When cobalt ruthenium sulfide (CoRuS₂) [P-4m2, no. 115] is calculated with r2SCAN+rVV10, the nearest neighbours (Co–S) is 2.24 Å and the nearest neighbours (Ru–S) is 2.24 Å.
When HfZr₂Ni₂AuZn₃ [Amm2, no. 38] is calculated with r²SCAN, the nearest neighbours (Ni–Zn) is 2.54 Å, the nearest neighbours (Au–Zn) is 2.59 Å, the nearest neighbours (Hf–Ni) is 2.71 Å and the nearest neighbours (Zr–Ni) is 2.73 Å.
We ran r²SCAN on francium ruthenium oxide (Fr₃Ru₂O₈) [R-3m, no. 166] and found that its nearest neighbours (Ru–O) is 1.74 Å and its nearest neighbours (Fr–O) is 3.13 Å.
When γ-CuBr [F-43m, no. 216] is calculated with r²SCAN, the nearest neighbours (Cu–Br) is 2.45 Å.
When C₁₂H₉Cl₄N₂O₂ [P-1, no. 2] is calculated with r2SCAN+rVV10, the nearest neighbours (H–N) is 1.02 Å, the nearest neighbours (C–H) is 1.08 Å, the nearest neighbours (C–O) is 1.24 Å, the nearest neighbours (C–N) is 1.34 Å, the nearest neighbours (C–C) is 1.37 Å and the nearest neighbours (C–Cl) is 1.71 Å.
We ran r²SCAN on the Co-Rh-Zn compound CoRh₃Zn₂ [P4/mmm, no. 123] and found that its nearest neighbours (Co–Rh) is 2.55 Å and its nearest neighbours (Rh–Zn) is 2.58 Å.
We ran r²SCAN on lanthanum rhodium copper germanide (LaRhCuGe₂) [I-4m2, no. 119] and found that its nearest neighbours (Cu–Ge) is 2.47 Å, its nearest neighbours (Rh–Ge) is 2.47 Å and its nearest neighbours (La–Ge) is 3.28 Å.
When the Zr-W-Mo compound ZrW₅Mo₆ [Immm, no. 71] is calculated with r²SCAN, the nearest neighbours (W–Mo) is 2.69 Å and the nearest neighbours (Zr–Mo) is 2.78 Å.
We ran r²SCAN on YCo₃GeB [P6/mmm, no. 191] and found that its nearest neighbours (Co–B) is 2.02 Å, its nearest neighbours (Co–Ge) is 2.40 Å, its nearest neighbours (Y–Co) is 2.91 Å and its nearest neighbours (Y–Ge) is 2.97 Å.
We ran r²SCAN on the Sr-Al compound SrAl₃ [P6₃/mmc, no. 194] and found that its nearest neighbours (Al–Al) is 2.76 Å and its nearest neighbours (Sr–Al) is 3.35 Å.
When rubidium potassium manganese oxide (Rb₂KMnO₄) [Imm2, no. 44] is calculated with r2SCAN+U, the nearest neighbours (Mn–O) is 1.69 Å, the nearest neighbours (K–O) is 2.47 Å and the nearest neighbours (Rb–O) is 2.73 Å.
We ran r2SCAN+rVV10 on CsPaOSe₂ [P2₁/m, no. 11] and found that its nearest neighbours (Pa–O) is 1.85 Å, its nearest neighbours (Pa–Se) is 2.82 Å and its nearest neighbours (Cs–O) is 2.96 Å.
We ran r2SCAN+rVV10 on Rb₅O₂Cl₂ [C2/m, no. 12] and found that its nearest neighbours (Rb–O) is 2.69 Å and its nearest neighbours (Rb–Cl) is 3.20 Å.
We ran r²SCAN on barium rhodium hydride (Ba₂RhH₅) [I4mm, no. 107] and found that its nearest neighbours (Rh–H) is 1.68 Å and its nearest neighbours (Ba–H) is 2.82 Å.
When the Zn-In-Ga compound Zn₆InGa₂ [P4/mmm, no. 123] is calculated with r²SCAN, the nearest neighbours (Ga–Ga) is 2.57 Å, the nearest neighbours (Zn–Ga) is 2.61 Å, the nearest neighbours (Zn–Zn) is 2.70 Å and the nearest neighbours (In–Ga) is 3.08 Å.
When TlScSe4 [P4/nbm] is calculated with r2SCAN+rVV10, the nearest neighbours (Se–Se) is 2.40 Å, the nearest neighbours (Sc–Se) is 2.84 Å and the nearest neighbours (Tl–Se) is 3.38 Å.
We ran r²SCAN on lithium neptunium oxide (LiNp₄O₁₂) [P-1, no. 2] and found that its nearest neighbours (Np–O) is 1.86 Å and its nearest neighbours (Li–O) is 2.10 Å.
We ran r2SCAN+U on iron protactinium tungsten oxide (Fe₂PaWO₈) [I-4m2, no. 119] and found that its nearest neighbours (Fe–O) is 1.86 Å, its nearest neighbours (W–O) is 1.97 Å and its nearest neighbours (Pa–O) is 2.13 Å.
When scandium zinc silicide (ScZn₂Si) [P4/mmm, no. 123] is calculated with r²SCAN, the nearest neighbours (Sc–Si) is 2.76 Å and the nearest neighbours (Zn–Zn) is 2.76 Å.
We ran r²SCAN on the V-W-Cr compound V₃W₃Cr₂ [Immm, no. 71] and found that its nearest neighbours (W–Cr) is 2.57 Å, its nearest neighbours (V–Cr) is 2.59 Å and its nearest neighbours (V–W) is 2.63 Å.
When manganese iron arsenide (MnFeAs) [P-62m, no. 189] is calculated with r²SCAN, the nearest neighbours (Fe–As) is 2.41 Å and the nearest neighbours (Mn–As) is 2.55 Å.
We ran r²SCAN on Fe2Pd8As [C2/m] and found that its nearest neighbours (Fe–Pd) is 2.47 Å, its nearest neighbours (Pd–As) is 2.50 Å and its nearest neighbours (Pd–Pd) is 2.64 Å.
When the Sr-Cu compound SrCu₁₁ [I4₁/amd, no. 141] is calculated with r²SCAN, the nearest neighbours (Cu–Cu) is 2.43 Å and the nearest neighbours (Sr–Cu) is 3.17 Å.
When cerium nickel sulfide (Ce₃NiS₆) [Cmc2₁, no. 36] is calculated with r²SCAN, the nearest neighbours (Ni–S) is 2.29 Å and the nearest neighbours (Ce–S) is 2.78 Å.